First-principles data

## monoclinic hafnium(IV) oxide (space group P2<sub>1</sub>/c, no. 14), Hf-site Sc adjacent to interstitial H, charge +1, spin 1/2, about C1 symmetry, nucleus: Sc with 7 O at 2.10 to 2.27 Å and 1 H at 2.27 Å, part of the defect, 2.27 Å from the atom with the most spin
PBEsol on HSE06 geometries results
spin density integrated over the atom's Voronoi cell: -0.008 electrons